zinc-blende GaAs (space group F-43m), O on As's site next to Si on Ga's site, charge +2, Cs symmetry; r²SCAN; length of the O–Si bond at the defect center in a supercell of 64 lattice sites with single-k-point sampling 1.634 Å; net μ_spin 0 μ_B